{"compound": "wz-GaN:Sr,Sn with 8.33% Sr and 8.33% Sn as percentages of all cation sites", "system": "relaxed lattice parameters and positions (zero stress), one Ga40Sr4Sn4N48 SQS, no configurational averaging", "method": "r2SCAN+rVV10", "remark": "not checked against measurements", "lattice constant a [Å]": 3.268, "lattice constant c [Å]": 5.290}
{"compound": "hexagonal GaN", "system": "F_{N}–Al_{Ga} center, minimum-energy configuration at every charge state", "method": "HSE06", "remark": "it may have changed its form; not checked against measurements", "change in formation energy at -2% biaxial strain in the (001) plane (charge 0) [meV]": -194}
{"compound": "clean (0001) facet of Ru", "system": "trimethylaluminium adsorbed, 1.01 nm² periodic slab model", "method": "r2SCAN+rVV10", "shortest distance from the molecule's Al to the surface's Ru [Å]": 2.47, "shortest distance from the molecule's C to the surface's Ru [Å]": 2.33, "elongation of the molecule's most stretched Al-C bond on adsorption [%]": 8, "net Bader charge of the adsorbed molecule [e]": 0.41}
{"compound": "TiC", "space_group": "Fm-3m", "system": "H migration by the interstitial mechanism, at the highest saddle for diffusion in three dimensions, H next to 4 C and 4 Ti", "method": "r²SCAN", "vibrational energy ħω of H in the fixed host (lower of two modes across the path) [meV]": 96, "vibrational energy ħω of H in the fixed host (higher of two modes across the path) [meV]": 96}
{"compound": "saturated AlN(10-10) with one Al–NH2 bond per topmost Al and one N–H bond per topmost N", "system": "band of the symmetric N-H stretch of weakly hydrogen-bonded NH2 bonded to Al (one mode per cell) at the reacting site after the step N-H* + Hf(NMe2)4 → N-Hf(NMe2)3* + HNMe2, slab model with a cell area of 0.9 nm²", "method": "PBEsol", "remark": "the product may have lower forms", "harmonic wavenumber [cm-1]": 3374}
{"compound": "bixbyite In2O3", "space_group": "Ia-3", "system": "point defect Al_{In}, S6 site of the In sublattice, net charge +2, ignoring scattering by free electrons and holes", "method": "HSE06 (partly with r2SCAN force constants) + T-matrix and Boltzmann transport", "remark": "the same calculation in r2SCAN missed its lab check on dopants that give free carriers; the defect's scattering is probably a little low; rough, as an atom is too loosely held to be harmonic", "lattice thermal conductivity at 300 K (1e17 defects/cm³) [W/(m K)]": 12.7, "lattice thermal conductivity at 300 K (1e18 defects/cm³) [W/(m K)]": 12.5, "lattice thermal conductivity at 300 K (1e19 defects/cm³) [W/(m K)]": 11.2, "lattice thermal conductivity at 300 K (1e20 defects/cm³) [W/(m K)]": 7.41}
{"compound": "bare Co(0001)", "system": "reaction Ti(NMe2)4 → Ti(NMe2)3* + NMe2* (Ti(NMe2)4 = tetrakis(dimethylamido)titanium), 0.84 nm² cell", "method": "rev-vdW-DF2//r2SCAN+rVV10", "remark": "not checked against measurements", "reaction energy (from the separated reactants to the adsorbed products) [eV]": -1.76}
{"compound": "non-crystalline Si3N4 with 4.3 surface NH2 and 4.3 surface NH per square nanometer", "system": "reaction N-H* + MoCl5 → N-MoCl4* + HCl at a full inhibitor layer of butanoic acid (bound by nPrCOOH + NH2* → C4H7O2* + NH3; 4.3 per nm²), less one molecule per cell,, 1.16 nm² slab cell, gas phase at 10 Pa", "method": "transition-state theory on r2SCAN+rVV10", "remark": "not checked against measurements; from a constrained structure, not a true saddle; its edge-sharing tetrahedra may be unusually reactive; one patch of a glass that a learned potential made; the separated products may be too high; the slab has a lower form; the true top may be higher; with estimated vibrations", "log10 of the net rate per site in s⁻¹, ignoring competing reactions (250 °C)": -5.8, "log10 of the net rate per site in s⁻¹, ignoring competing reactions (400 °C)": -4.7, "log10 of the net rate per site in s⁻¹, ignoring competing reactions (550 °C)": -4.2}
{"compound": "the reaction C2H5* → C2H4* + H* on Al-terminated θ-CuAl2(001) precovered with 4.1 C2H5 per nm²", "system": "1.46 nm² cell", "method": "optB88-vdW//rev-vdW-DF2", "remark": "the same calculation in rev-vdW-DF2 missed its lab check on clean surfaces' barriers; the surface itself rearranges", "activation barrier from the adsorbed reactant [eV]": 1.37, "reverse activation barrier from the separately adsorbed products [eV]": 1.19, "energy of the transition state less that on the clean surface, both relative to the gas [eV]": 0.12}
{"compound": "baddeleyite-type HfO2", "system": "point defect F_{i}, at the lowest point of the migration energy curve", "method": "r²SCAN", "remark": "not checked against measurements", "lowest principal value of the elastic dipole (positive if it expands the crystal) (charge -1, Fermi level at the valence band top) [eV]": 1.5, "middle principal value of the elastic dipole (positive if it expands the crystal) (charge -1, Fermi level at the valence band top) [eV]": 4.6, "highest principal value of the elastic dipole (positive if it expands the crystal) (charge -1, Fermi level at the valence band top) [eV]": 7.4}
{"compound": "O⁻ formation from gaseous FNO by electron-induced ion-pair dissociation, leaving NF⁺", "method": "CCSD(T)//ωB97X-D3(BJ)", "remark": "not checked against measurements", "thermochemical threshold energy at 0 K [eV]": 16.54}
{"compound": "short-circuited Mo(110)/wurtzite Al0.67Sc0.33N(0001)/Mo(110) capacitor", "system": "abrupt-interface single-domain slab with 8 cation planes, minority cations forming ordered zigzag chains, film lattice imposed in plane on bcc Mo", "method": "TASK on r2SCAN+rVV10 geometries", "remark": "the same calculation in HSE06 missed its lab check", "electron barrier (interface that the polarization points away from) [eV]": 1.39, "electron barrier (interface that the polarization points toward) [eV]": 1.78, "hole barrier (interface that the polarization points away from) [eV]": 2.60, "hole barrier (interface that the polarization points toward) [eV]": 2.20}
{"compound": "the aqueous cleavage of the Si-N bond of Si(OH)3-NHSiH3 (a cluster model of silicon nitride) by NH3", "system": "3 further explicit waters, etchant at 1 mol/L, associative path", "method": "ωB97M-V/SMD//B3LYP-D4", "remark": "this method missed its lab check; ωB97M-V's Si-N barriers are far below those from measured etch rates", "gas-phase electronic part of the Gibbs energy barrier at 25 °C [kJ/mol]": -13.7, "continuum solvation part of the Gibbs energy barrier at 25 °C [kJ/mol]": 18.2, "zero-point part of the Gibbs energy barrier at 25 °C [kJ/mol]": 16.9, "thermal enthalpy part of the Gibbs energy barrier at 25 °C [kJ/mol]": -4.5, "entropic (-TΔS) part of the Gibbs energy barrier at 25 °C [kJ/mol]": 63.9}
{"compound": "gaseous W(C2H4)(CO)4⁻", "system": "doublet, anion of: tetracarbonyl(ethylene)tungsten", "method": "ωB97X-D3(BJ)", "Hirshfeld charge on the W atom [e]": 0.02, "Hirshfeld charge on the ethylene ligand [e]": -0.26, "least positive Hirshfeld charge on one carbonyl ligand [e]": -0.23, "most positive Hirshfeld charge on one carbonyl ligand [e]": -0.16, "Hirshfeld spin population on the W atom": 0.35, "Hirshfeld spin population on the ethylene ligand": 0.17}
{"compound": "a-SiO2 slab with 4.1 surface OH per nm²", "system": "reaction O-[C4H12NSi]* + Hf(NMe2)4 → O-Hf(NMe2)3* + [C4H12NSi]NMe2 (Hf(NMe2)4 = tetrakis(dimethylamido)hafnium) at a full inhibitor layer of bis(dimethylamino)dimethylsilane (bound by SiMe2(NMe2)2 + H* → SiC4H12N* + C2H7N; 2.1 per nm²), less one molecule per cell,, 1.45 nm² periodic slab model", "method": "rev-vdW-DF2//r2SCAN+rVV10", "remark": "not checked against measurements; one patch of a glass that a learned potential made; the reference layer relaxed to a lower form; the slab has a lower form", "transition-state energy (relative to the separated reactants) [eV]": 0.93, "activation barrier (from the adsorbed state) [eV]": 1.60, "reaction energy (from the separated reactants to the adsorbed products) [eV]": -0.62, "reaction energy (from the separated reactants to the separated products) [eV]": -0.29}
{"compound": "Si/Ti-terminated C54-TiSi2(131) with one Si atom 4.6 Å below the surface replaced by Pt", "system": "shortest axis a, longest axis c", "method": "BEEF-vdW on rescaled rev-vdW-DF2 geometries", "remark": "the same calculation in rev-vdW-DF2 missed its lab check on pure metals", "substitution energy (Pt taken from solid Pt, Si returned to solid Si) [eV]": 0.88}
{"compound": "NbC", "space_group": "Fm-3m", "system": "point defect W_{Nb}, Δμ_i ≤ 0 and vacancy E_f ≥ 0 as the only bounds on the rich limits, no limits from other compounds", "method": "optB86b-vdW on r2SCAN geometries", "remark": "not checked against measurements", "solution energy (Nb-rich, W from bulk W) [eV]": 0.40, "solution energy (C-rich, W from bulk W) [eV]": 0.28}
{"compound": "amorphous In-Ga-Zn oxide (In:Ga:Zn = 3:1:2)", "system": "O atom (bonded to 3 In at 2.13 to 2.18 Å), defect-free, quenched sample 2", "method": "HSE06 on r2SCAN geometries", "remark": "such values missed their lab check; a learned potential made the glass", "quadrupole coupling C_Q of ¹⁷O [MHz]": 6.32}
{"compound": "gas-phase oxidative addition of CH3CH2I to Ru(CO)4 to form Ru(C2H5)I(CO)4", "method": "PW6B95-D3(BJ)//ωB97X-D3(BJ)", "remark": "the same calculation in ωB97M-V missed its lab check on activation energies; backside and radical paths weren't searched", "activation enthalpy at 298 K (from separated reactants, singlet path) [kJ/mol]": 51.8}
{"compound": "the aqueous cleavage of the Si-C bond of Si(OH)3-CH3 (a cluster model of a low-k organosilicate) by F⁻", "system": "3 further explicit waters, etchant at 1 mol/L, associative path", "method": "r2SCAN-D4/SMD//B3LYP-D4", "remark": "this method missed its lab check", "Gibbs energy of the reactant complex relative to the separated reactants (25 °C) [kJ/mol]": -1.7, "Gibbs energy of the first transition state relative to the separated reactants (Si-F forms, 25 °C) [kJ/mol]": 55.1, "Gibbs energy of the intermediate relative to the separated reactants (adduct, 25 °C) [kJ/mol]": 46.5, "Gibbs energy of the second transition state relative to the separated reactants (Si-C breaks and H transfer, 25 °C) [kJ/mol]": 144.9, "Gibbs energy of the product complex relative to the separated reactants (25 °C) [kJ/mol]": -71.3}
{"compound": "reaction 6 Al(CH3CH(CH2)CH3)3(g) + 1/2 [ScBr3]2(g) → Al3Sc(s) + 3 Al(CH3CH(CH2)CH3)2Br(g) + 12 CH3C(CH2)CH3(g) + 6 H2(g)", "method": "rev-vdW-DF2", "remark": "this method missed its lab check, putting depositions too far uphill", "electronic reaction energy [eV]": 8.14, "reaction free energy with each gas at 1 bar (200 °C) [eV]": -3.80, "reaction free energy with each gas at 1 bar (300 °C) [eV]": -5.92, "reaction free energy with each gas at 1 bar (400 °C) [eV]": -8.06}
{"compound": "wz-GaN:Mg,Mo with 12.5% Mg and 4.17% Mo as percentages of all cation sites", "system": "relaxed lattice parameters and positions (zero stress), one Ga40Mg6Mo2N48 SQS, no configurational averaging", "method": "HSE06", "remark": "the same calculation in r2SCAN+rVV10 missed its lab check", "optical permittivity perpendicular to c": 5.30, "optical permittivity along c": 5.51}
{"compound": "GaAl7N8", "space_group": "Cm", "system": "Fe on Ga's site, an ordered alloy", "method": "r2SCAN with HSE06 band edges", "remark": "less sure for a partly filled d or f shell; the host's gap may be too narrow; this method missed its lab check", "transition level above valence band (+1/0) [eV]": 0.90, "transition level below conduction band (+1/0) [eV]": 4.33, "transition level above valence band (0/-1) [eV]": 3.68, "transition level below conduction band (0/-1) [eV]": 1.55}
{"compound": "Mo occupying Si sites at the coincidence-lattice interface of tetragonal MoSi2(110) against Ta-terminated TaN(0001) (WC structure)", "system": "substituting on the most compressed Si site, one antisite atom per 0.71 nm², matched at 4:9 surface cells, rotated by 0.1°, TaN strained by 2.8% and 2.5%", "method": "r²SCAN", "remark": "not checked against measurements; an idealized interface, with no sites tried inside the TaN", "segregation energy from a substitutional site in bulk MoSi2 (negative if bound) [eV]": -0.17}